| crystal | symmetry | system | method | remark | phononic thermal conductivity at room temperature with 1 × 10¹⁷ defects per cubic centimeter [W m⁻¹ K⁻¹] | lattice thermal conductivity (LTC) with 1 × 10^18 defects/cm^3 at room temperature [W m⁻¹ K⁻¹] | phonon thermal conductivity at room temperature and a defect density of 1 × 10¹⁹ cm⁻³ [W m⁻¹ K⁻¹] | lattice thermal conductivity at room temperature for a defect concentration of 1 × 10²⁰ cm⁻³ [W m⁻¹ K⁻¹] | κ_lat(300 K) at a defect concentration of 1×10²¹ cm⁻³ [W m⁻¹ K⁻¹] |
|---|---|---|---|---|---|---|---|---|---|
| 4H-SiC | #186 | boron interstitial, 4H polytype, +1 charge state, free-carrier scattering neglected, directionally averaged | PBEsol (partly with r2SCAN force constants) + T-matrix and Boltzmann transport | the same calculation in r2SCAN missed its lab check on dopants that give free carriers; the defect's scattering is probably a little low; from a small supercell, whose images affect the defect strongly | 425 | 421 | 387 | 267 | 137 |